Calculated properties

Calculations on BeLi2S4Sn in I-4, no. 82 with r²SCAN+SOC yield a calculated min. direct gap of 3.044 eV.
With DFT (PBEsol), we obtain for RuTaZr in I4mm, no. 107 a θD from the mean sound velocity of 357.6 K.
With OFR2, we obtain for Cu6InSb in P-6m2, no. 187 a calculated VBM–CBM gap of 0.00 eV.
With HSE03, we obtain for Sc2InN in P63/mmc a N(E) within ~0.2 eV of EF of 0.463 states/eV per atom.